Calculated properties

Within r2SCAN+rVV10, the etch step (*O)3SiF + HF(g) + NH3(g) → (*O)2SiF2 + *OH + NH3(g) (HF breaking the Si-O back bond, with NH3 as the proton's relay) on α-cristobalite SiO2(101) with 4.9 NH2 per nm² (1.63 nm² cell) (remark: this method missed its lab check on barriers; the surface is metastable, as it has a lower form) is found to have an intrinsic activation barrier (referenced to the adsorbed reactants) of 0.81 eV, a TS energy relative to isolated reactants of -0.46 eV and an energy barrier for the reverse reaction, starting from an intermediate of 0.24 eV.